According to PET-OMat-S (machine-learned potential), monoclinic Ni3Pd2 [C2/m] (remark: without LO-TO splitting) has a highest-frequency Γ mode without LO–TO splitting of 248 1/cm.